Simulation summary

Within r²SCAN, hexagonal Tb5Ge3C (space group P6_3/mcm) is found to have a density of 8.31 g/cm³, an energy above competing phases of 31 meV/atom and a states at Fermi level of 0.76 per eV per atom.
ScZr4B6C2 (space group R-3m) was studied in r²SCAN, where its density equals 5.73 g/cm³, its energy above competing phases equals 38 meV/atom, its cohesive energy equals 7.07 eV/atom and its states at Fermi level equals 0.15 per eV per atom.
tetragonal PbInHg2 (space group P4/mmm) was studied in r²SCAN, where its density equals 11.26 g/cm³, its cohesive energy equals 1.50 eV/atom and its states at Fermi level equals 0.442 per eV per atom.
Within r2SCAN+rVV10, LiBeSb (space group F-43m) is found to have a density of 4.54 g/cm³, an energy above competing phases of -13 meV/atom and a cohesive energy of 3.11 eV/atom.
orthorhombic Sc4SiS2 (space group Cmcm) was studied in r²SCAN, where its density equals 3.35 g/cm³, its energy above competing phases equals 35 meV/atom, its cohesive energy equals 5.30 eV/atom and its states at Fermi level equals 0.66 per eV per atom.
rhombohedral TiMgSc2B4N2 (space group R-3m) was studied in r²SCAN, where its density equals 3.87 g/cm³, its energy above competing phases equals 84 meV/atom, its cohesive energy equals 6.08 eV/atom and its states at Fermi level equals 0.09 per eV per atom.
Within r²SCAN, rhombohedral Ca2BN2 (space group R-3m) is found to have a density of 1.89 g/cm³, a cohesive energy of 5.13 eV/atom and a states at Fermi level of 0.157 per eV per atom.
Within r²SCAN, NaLiSi12C12 (space group P3m1) is found to have a density of 2.94 g/cm³ and a cohesive energy of 6.00 eV/atom.
orthorhombic Bi2AgLiO4 (space group Iba2) was studied in optB86b-vdW, where its density equals 8.31 g/cm³ and its energy above competing phases equals 66 meV/atom.
tetragonal BeLiAs (space group P4/nmm) was studied in r²SCAN, where its density equals 3.49 g/cm³, its energy above competing phases equals -113 meV/atom and its cohesive energy equals 3.33 eV/atom. As measured, it has a density of 3.41 g/cm³ (ZrSiS type, single crystal).
orthorhombic Be2NiY2Si (space group Pmm2) was studied in r²SCAN, where its density equals 4.55 g/cm³, its energy above competing phases equals 120 meV/atom, its cohesive energy equals 4.62 eV/atom and its states at Fermi level equals 0.55 per eV per atom.
triclinic Th12Rb24Se37 (space group P1) was studied in r2SCAN+rVV10, where its density equals 5.16 g/cm³, its energy above competing phases equals 17 meV/atom and its cohesive energy equals 4.47 eV/atom.
Within r2SCAN+U, low-temperature tetragonal NiLa2O4 is found to have a density of 6.95 g/cm³. In the lab, NiLa2O4 (Fmmm) shows a density of 7.02 g/cm³ (powder, 298 K, from literature cell parameters, X-ray density).
monoclinic TaLi5O5 (space group C2/m) was studied in r²SCAN, where its density equals 4.61 g/cm³, its energy above competing phases equals 4 meV/atom and its cohesive energy equals 5.26 eV/atom.
rhombohedral WSnBa2O6 (space group R-3) was studied in r²SCAN, where its density equals 7.10 g/cm³, its energy above competing phases equals 157 meV/atom and its cohesive energy equals 5.74 eV/atom.
Within PBEsol, rhombohedral Ag3Ti2CO2 (space group R-3m) is found to have a density of 7.54 g/cm³, an energy above competing phases of 199 meV/atom and a states at Fermi level of 0.24 per eV per atom.
cubic NdN (space group Fm-3m) was studied in r²SCAN, where its density equals 7.67 g/cm³ and its energy above competing phases equals -257 meV/atom. Experimentally, it has a density of 7.69 g/cm³ (cubic, theoretical density).
K10Cd4Si4S17 (space group R3c) was studied in r2SCAN+rVV10, where its density equals 2.65 g/cm³, its energy above competing phases equals 38 meV/atom and its cohesive energy equals 3.63 eV/atom.
monoclinic GaInS2 (space group P2/m) was studied in r2SCAN+rVV10, where its density equals 4.53 g/cm³, its energy above competing phases equals 57 meV/atom and its cohesive energy equals 3.64 eV/atom.
NdOF (space group Pnma) was studied in r2SCAN+rVV10, where its density equals 7.23 g/cm³ and its energy above competing phases equals 19 meV/atom. Experimentally, NdOF (phase not stated) has a density of 6.69 g/cm³.
Within r2SCAN+U, rhombohedral Ti2CoCaO6 (space group R3) is found to have a density of 4.42 g/cm³ and an energy above competing phases of 50 meV/atom.
Within r²SCAN, tetragonal Al2CoMn (space group I4/mmm) is found to have a density of 5.57 g/cm³, an energy above competing phases of 80 meV/atom, a cohesive energy of 4.13 eV/atom and a states at Fermi level of 0.40 per eV per atom.
orthorhombic KSi3As3 (space group Cmc2_1) was studied in r2SCAN+rVV10, where its density equals 3.23 g/cm³, its energy above competing phases equals 23 meV/atom and its cohesive energy equals 3.81 eV/atom.
orthorhombic Al2O3 (space group Cmc2_1) was studied in r²SCAN, where its density equals 2.58 g/cm³, its energy above competing phases equals 98 meV/atom and its cohesive energy equals 6.35 eV/atom. Measurements on Al2O3 (phase not stated) find a density of 3.98 g/cm³ and a cohesive energy of 730 kcal/mol, or 6.33 eV per atom.
Within r2SCAN+rVV10, tetragonal Pb2PoTe (space group I4_1/amd) is found to have a density of 8.86 g/cm³, an energy above competing phases of 3 meV/atom and a cohesive energy of 3.20 eV/atom.
monoclinic Mo2SiSe2S4 (space group Pc) was studied in optB86b-vdW, where its density equals 3.95 g/cm³ and its energy above competing phases equals 38 meV/atom.
cubic AlRuLiSi (space group F-43m) was studied in r²SCAN, where its density equals 5.32 g/cm³, its cohesive energy equals 4.47 eV/atom and its states at Fermi level equals 0.607 per eV per atom.
Within r2SCAN+D4, NaCl-type LiI is found to have a density of 4.15 g/cm³ and an energy above competing phases of 13 meV/atom. Experimentally, it has a density of 4.06 g/cm³ (298 K).
Within r2SCAN+rVV10, orthorhombic CsNaY3O2F9 (space group Ama2) is found to have a density of 4.18 g/cm³, an energy above competing phases of 57 meV/atom and a cohesive energy of 5.56 eV/atom.
ScPt3H (space group Pm-3m) was studied in r²SCAN, where its density equals 15.84 g/cm³, its energy above competing phases equals 108 meV/atom, its cohesive energy equals 5.45 eV/atom and its states at Fermi level equals 0.04 per eV per atom.
cubic Hf4C3N (space group Pm-3m) was studied in r²SCAN, where its density equals 12.93 g/cm³, its energy above competing phases equals 2 meV/atom, its cohesive energy equals 7.98 eV/atom and its states at Fermi level equals 0.16 per eV per atom.
Within r2SCAN+rVV10, YC (space group C2/m) is found to have a density of 4.68 g/cm³, an energy above competing phases of 107 meV/atom, a cohesive energy of 6.40 eV/atom and a states at Fermi level of 0.48 per eV per atom.